HfTa2C2 (Immm), neutral C interstitial, 35-atom cell
functional: HSE06
density of states within about 0.4 eV of the Fermi energy: 0.259 states/eV per atom

HfTi5C3N3 (P4mm), neutral N vacancy (site 2 of 3), 48-atom cell
functional: TM
density of states within about 0.4 eV of the Fermi energy: 0.312 states/eV per atom

Ni6InSn (P-6m2, #187), neutral indium antisite on the nickel site (In_Ni) (site 1 of 2), supercell size: 24 atoms
functional: HSE06
density of states within about 0.4 eV of the Fermi energy: 0.378 states/eV per atom

PtNiCu2 (I4/mmm, #139), neutral nickel antisite on the copper site (Ni_Cu), supercell size: 32 atoms
functional: HISS
remark: doubtful: the cells may be in different spin or electronic states, so their differences needn't come from the stated change
density of states within about 0.4 eV of the Fermi energy: 0.231 states/eV per atom

Mo2V2S7Se (P3m1, #156), neutral molybdenum-site vacancy (v_Mo) (site 2 of 2), supercell size: 36 atoms
functional: HSE06+D3(BJ)
density of states within about 0.4 eV of the Fermi energy: 0.047 states/eV per atom
spin polarization around the Fermi energy: 20.95 %
net spin magnetic moment per cell: 6 μ_B
highest spin magnetic moment among all atomic sites: 1.097 μ_B

Hf7C3 (R-3m, #166)
functional: optB88-vdW
density of states within about 0.4 eV of the Fermi energy: 0.608 states/eV per atom

LiFePb2O6 (R3, #146)
functional: PBEsol
density of states within about 0.4 eV of the Fermi energy: 0.311 states/eV per atom
spin polarization around the Fermi energy: -61.15 %
highest spin magnetic moment among all atomic sites: 1.398 μ_B

Hf3Co2Ga4 (P-6, #174)
functional: PBEsol
density of states within about 0.4 eV of the Fermi energy: 0.510 states/eV per atom
shear modulus (VRH average): 60.16 GPa
E_Hill: 159.5 GPa
single-crystal elastic constant C11: 235.0 GPa
single-crystal elastic constant C12: 81.09 GPa
single-crystal elastic constant C13: 142.8 GPa

ScMo5 (Cmmm, #65), neutral scandium antisite on the molybdenum site (Sc_Mo) (next to 6 Mo and 2 Sc), supercell size: 36 atoms
functional: r2SCAN
density of states within about 0.4 eV of the Fermi energy: 0.680 states/eV per atom

PtAg15 (P-6m2, #187), neutral silver self-interstitial (Ag_i), supercell size: 32 atoms
functional: v2-sregTM
density of states within about 0.4 eV of the Fermi energy: 0.285 states/eV per atom

Ta2MoGe2Si4 (C2, #5)
functional: r2SCAN-L
density of states within about 0.4 eV of the Fermi energy: 0.311 states/eV per atom

Fe8Co2Si (C2/m)
functional: HSE06
density of states within about 0.4 eV of the Fermi energy: 0.313 states/eV per atom
spin polarization around the Fermi energy: -30.50 %
highest spin magnetic moment among all atomic sites: 2.992 μ_B

Pd2Ge (P31m, #157)
functional: r2SCAN+D3(BJ)
density of states within about 0.4 eV of the Fermi energy: 0.218 states/eV per atom

Sc2TiSnN (P4/mmm, #123), arsenic atom occupying a nitrogen lattice site (As_N), on 1 of 6 sublattice sites
functional: PBEsol
density of states within about 0.4 eV of the Fermi energy: 0.844 states/eV per atom

La8SiSb5 (I-4, #82), neutral lanthanum self-interstitial (La_i), supercell size: 28 atoms
functional: HSE03
density of states within about 0.4 eV of the Fermi energy: 0.751 states/eV per atom

C11b Cr2Al, beryllium atom occupying a chromium lattice site (Be_Cr), on 1 of 18 sublattice sites
functional: HSE06
density of states within about 0.4 eV of the Fermi energy: 0.424 states/eV per atom

GaB2As2Sb (Cm, #8), neutral fluorine in an interstitial position (F_i), supercell size: 30 atoms
functional: r2SCAN+SOC
remark: doubtful: the average over energy may be far from the value at the Fermi level itself, and can even change the other way
density of states within about 0.4 eV of the Fermi energy: 0.078 states/eV per atom

A15 Nb3Pt, copper atom occupying a niobium lattice site (Cu_Nb), on 1 of 24 sublattice sites
functional: HSE06
density of states within about 0.4 eV of the Fermi energy: 0.700 states/eV per atom

Y2ScGa2 (P4/mbm, #127), neutral gallium-site vacancy (V_Ga), supercell size: 30 atoms
functional: r2SCAN
density of states within about 0.4 eV of the Fermi energy: 0.810 states/eV per atom

Sn2Si5C4Ge3 (P1, #1)
functional: PBEsol
density of states within about 0.4 eV of the Fermi energy: 0.173 states/eV per atom

MgPt2Ga (I4/mmm, #139), cadmium atom occupying a magnesium lattice site (Cd_Mg), on 1 of 8 sublattice sites
functional: r2SCAN
density of states within about 0.4 eV of the Fermi energy: 0.243 states/eV per atom

CaYNi2As2 (P-3m1, #164), antimony atom occupying an arsenic lattice site (Sb_As), 25% Sb-doped
functional: PBEsol
density of states within about 0.4 eV of the Fermi energy: 0.629 states/eV per atom

CsCu4Se3 (P4/mmm), neutral Se vacancy (8-fold site), 32-atom cell
functional: r2SCAN
density of states within about 0.4 eV of the Fermi energy: 0.586 states/eV per atom

scandium monosulfide (P6_3/mmc, #194)
functional: r2SCAN
density of states within about 0.4 eV of the Fermi energy: 0.407 states/eV per atom